DFT results

## NiCoRu (space group P21/m, No. 11)
PBEsol results
lattice parameter a: 4.346 angstrom
b-axis lattice constant: 2.556 angstrom
cell parameter along the c axis: 6.172 angstrom
ρ: 10.60 g/cm3
mean nearest-neighbor separation: 2.482 angstrom
lattice parameter β (conventional cell): 90.24 deg

## cuprite (dicopper oxide)
PBEsol results
lattice parameter a: 4.224 angstrom
ρ: 6.306 g/cm3
mean nearest-neighbor separation: 1.829 angstrom
smallest interatomic separation: 1.829 angstrom
experimental value: a = 4.263 Å, density 6.04 g/cm³ (cubic)

## body-centered cubic tantalum metal
PBEsol results
lattice parameter a: 3.284 angstrom
ρ: 16.96 g/cm3
mean nearest-neighbor separation: 2.844 angstrom
smallest interatomic separation: 2.844 angstrom
experimental value: a = 3.29 Å (bcc, 298 K), density 16.6 g/cm³ (cubic)

## AlInSc6N8 (space group Pmmm, No. 47), C-for-N substitution (C_N) (next to 1 Al and 5 Sc), 12.5% C
PBE results
lattice parameter a: 3.196 angstrom
b-axis lattice constant: 6.389 angstrom
cell parameter along the c axis: 9.063 angstrom
average distance from the impurity site to the 6 nearest atoms: 2.271 angstrom
ΔV_atom/V_atom: 1.497 %

## Ga3PAs2 (space group Imm2, No. 44)
PBEsol results
lattice parameter a: 3.949 angstrom
b-axis lattice constant: 11.85 angstrom
cell parameter along the c axis: 5.582 angstrom
ρ: 4.960 g/cm3
mean nearest-neighbor separation: 2.388 angstrom
smallest interatomic separation: 2.358 angstrom

## InScSi2O7 (space group C2, No. 5), Sn-for-In substitution (Sn_In), 1 in 4
r2SCAN results
lattice parameter a: 6.624 angstrom
b-axis lattice constant: 8.573 angstrom
cell parameter along the c axis: 4.691 angstrom
average distance from the impurity site to the 6 nearest atoms: 2.250 angstrom
ΔV_atom/V_atom: 0.501 %

## tungsten monophosphide (space group P-6m2, No. 187)
PBEsol results
lattice parameter a: 3.214 angstrom
cell parameter along the c axis: 3.196 angstrom
ρ: 12.48 g/cm3
mean nearest-neighbor separation: 2.449 angstrom
smallest interatomic separation: 2.449 angstrom
experimental value: WP (MnP type, Pnma): density 12.06 g/cm³ (direct density measurement)

## Al2NP (space group R3m)
PBE results
lattice parameter a: 3.486 angstrom
cell parameter along the c axis: 17.50 angstrom
ρ: 2.676 g/cm3
mean nearest-neighbor separation: 2.044 angstrom
smallest interatomic separation: 1.917 angstrom

## Cd4SeS3 (space group P-43m, No. 215), Fe-for-Cd substitution (Fe_Cd), 1 in 16
PBEsol results
lattice parameter a: 5.849 angstrom
average distance from the impurity site to the 4 nearest atoms: 2.341 angstrom
ΔV_atom/V_atom: -1.611 %

## In3GaPAs3 (space group Pm)
PBE results
lattice parameter a: 6.992 angstrom
b-axis lattice constant: 4.243 angstrom
cell parameter along the c axis: 7.367 angstrom

## ZrCu2Cd (space group Fm-3m), Zn substituting for Cu, 1 in 16
PBE results
lattice parameter a: 6.414 angstrom
average distance from the impurity site to the 8 nearest atoms: 2.806 angstrom
ΔV_atom/V_atom: 0.461 %

## tungsten disulphide (space group P63/mmc, No. 194)
PBE+D3(BJ) results
lattice parameter a: 3.154 angstrom
cell parameter along the c axis: 12.13 angstrom
ρ: 7.882 g/cm3
mean nearest-neighbor separation: 2.407 angstrom
mean spacing of neighbouring layers: 6.065 angstrom
experimental value: a = 3.164, c = 12.35 Å (hexagonal P63/mmc), density 7.7325 g/cm³ (tungstenite, X-ray)

## rock-salt niobium(IV) carbide, Mo-for-Nb substitution (Mo_Nb), 1 in 16
r2SCAN results
lattice parameter a: 4.473 angstrom
average distance from the impurity site to the 6 nearest atoms: 2.232 angstrom
ΔV_atom/V_atom: -0.518 %

## Mg3ZnO4 (space group C2/m)
PBE results
lattice parameter a: 10.01 angstrom
b-axis lattice constant: 3.022 angstrom
cell parameter along the c axis: 5.228 angstrom

## Pt3NiAl6 (space group P3m1)
PBEsol results
lattice parameter a: 4.156 angstrom
cell parameter along the c axis: 10.24 angstrom
ρ: 8.736 g/cm3
mean nearest-neighbor separation: 2.493 angstrom
smallest interatomic separation: 2.428 angstrom

## MoHfS2Te2 (space group P3m1, No. 156)
PBE+D3(BJ) results
lattice parameter a: 3.462 angstrom
cell parameter along the c axis: 12.97 angstrom
ρ: 7.324 g/cm3
mean nearest-neighbor separation: 2.585 angstrom
mean Hf–neighbor distance (3 nearest neighbors): 2.489 angstrom

## WSTe (space group P63mc, No. 186)
PBE+D3(BJ) results
lattice parameter a: 3.319 angstrom
cell parameter along the c axis: 12.84 angstrom
ρ: 9.316 g/cm3
mean nearest-neighbor separation: 2.523 angstrom
mean spacing of neighbouring layers: 6.418 angstrom

## GaIn2Sb3 (space group Cc, No. 9)
r2SCAN results
lattice parameter a: 13.56 angstrom
b-axis lattice constant: 7.831 angstrom
cell parameter along the c axis: 8.697 angstrom
ρ: 5.582 g/cm3
mean nearest-neighbor separation: 2.714 angstrom
lattice parameter β (conventional cell): 121.1 deg

## Ag3Li (space group P63/mmc, No. 194), Zn-for-Li substitution (Zn_Li), under +3% of biaxial strain in the (0001) plane, 25% Zn
PBEsol results
lattice parameter a: 5.802 angstrom
cell parameter along the c axis: 4.529 angstrom
average distance from the impurity site to the 12 nearest atoms: 2.847 angstrom
ΔV_atom/V_atom: -0.223 %

## SiGe (space group P3m1, No. 156)
PBE results
lattice parameter a: 7.945 angstrom
cell parameter along the c axis: 9.702 angstrom

## Zn5Hg3S8 (space group Pm, No. 6)
LDA results
lattice parameter a: 6.774 angstrom
b-axis lattice constant: 3.856 angstrom
cell parameter along the c axis: 12.73 angstrom
ρ: 5.919 g/cm3
mean nearest-neighbor separation: 2.335 angstrom
lattice parameter β (conventional cell): 90.15 deg

## In2PAs (space group R3m, No. 160), under +3% of biaxial strain in the (0001) plane ({111} on the underlying cubic axes)
PBE results
lattice parameter a: 4.412 angstrom
cell parameter along the c axis: 20.74 angstrom

## MnFe3 (space group Cmmm)
PBEsol results
lattice parameter a: 2.767 angstrom
b-axis lattice constant: 3.925 angstrom
cell parameter along the c axis: 7.925 angstrom
ρ: 8.586 g/cm3
mean nearest-neighbor separation: 2.401 angstrom
smallest interatomic separation: 2.401 angstrom

## hafnium zirconate (space group Cmmm, No. 65), Si-for-Hf substitution (Si_Hf), 1 in 4
PBE results
lattice parameter a: 6.826 angstrom
b-axis lattice constant: 6.805 angstrom
cell parameter along the c axis: 3.187 angstrom
average distance from the impurity site to the 6 nearest atoms: 1.879 angstrom
ΔV_atom/V_atom: -4.790 %